crystal	symmetry	theory	result
VFe2Pt2	C2/m	r2SCAN	density of states at the Fermi level with spin-orbit coupling 0.65 per eV per atom; E_coh (SOC) 5.19 eV/atom
intermetallic Zn5Ga	No. 189	r2SCAN	average Bader volume of Zn 15.1 Å^3; average Bader volume of Ga 16.9 Å^3